Task: estimate the r²SCAN result for Sc2CBr (#166).
Answer: energy released upon reaction with solid Mg 0.00 eV/atom